Computed values

compound; symmetry; case; method; remark; result
Mg5Pt6Al; Immm; -; PBEsol+SOC; -; DOS within ~0.4 eV of EF 0.234 states/eV per atom
triclinic Ag2Mo2O7; -; magnesium atom occupying a silver lattice site (5-fold site), on 1 of 8 sublattice sites; r2SCAN meta-GGA; -; substitution energy -4.1 eV
rhombohedral Cu2Ni3Ge2 (10-11); R-3m, no. 166; film thickness 10.1 Å; DFT-LDA; -; work function 4.9 eV
In7As6Sb; P1; neutral In vacancy (site 6 of 7), 28-atom cell; r2SCAN+D3(BJ)-ATM; -; calculated gap between the highest occupied and lowest unoccupied levels 0.000 eV
TaNb2Ge6; C222; -; r2SCAN meta-GGA; -; Debye temperature from elastic constants 465.1 K
wurtz-stannite Cu2FeSiS4; -; -; PBEsol+DMFT; -; "largest local d moment surviving at long times in the paramagnet 3.783 Bohr magnetons; largest instantaneous d-shell magnetic moment 3.822 Bohr magnetons"
monoclinic SnGe13; Cm, no. 8; neutral germanium vacancy (site 3 of 13), in the germanium-rich limit, using a cell of 42 atoms; DFT-LDA; doubtful: it includes the strain energy of another functional's geometry; formation energy E_f 2.7 eV
orthorhombic RuB2; Pmmn, no. 59; calcium atom occupying a ruthenium lattice site, on 1 of 8 sublattice sites; AM05; -; DOS within ~0.4 eV of EF 0.289 states/eV per atom
rhombohedral VSn2Se6; R-3, no. 148; freestanding sheet, thickness of 2 layers; r2SCAN+rVV10; doubtful: the cells may differ in a second way, such as a distortion that only some of them made, so their differences needn't come from the stated change; DOS within ~0.2 eV of EF 0.249 states/eV per atom
orthorhombic Ta3B4; Immm, no. 71; gallium atom occupying a boron lattice site (9-fold site), on 1 of 20 sublattice sites; DFT-LDA; -; DOS within ~0.4 eV of EF 0.285 states/eV per atom
Cd2OSe; Pnma; (100) surface, 12.0 Å film; HSE03; -; calculated band-gap energy 0.8 eV
CaNbBi2O8; Cmmm; (010) surface, 10.7 Å film; HSE06 hybrid DFT; doubtful: it includes the strain energy of another functional's geometry; specific surface energy 0.5 J m⁻²
monoclinic Cs2AgCl7; C2/m, no. 12; neutral chlorine vacancy (2-fold site), 30 atoms per supercell; r2SCAN meta-GGA; -; "calculated largest gap near EF 1.423 eV; calculated gap between the highest occupied and lowest unoccupied levels 0.442 eV"
monoclinic TaNbMoP3 (0 1 0); Cm, no. 8; film thickness 9.8 Å; HSE03+SOC; -; calculated band-gap energy 0.0 eV
SnCl2; C2/m; -; r2SCAN+rVV10; -; average electron effective mass 0.46 m_e
cubic Y3Ni6Al2; Im-3m, no. 229; -; DFT (PBEsol); -; DOS within ~0.4 eV of EF 0.657 states/eV per atom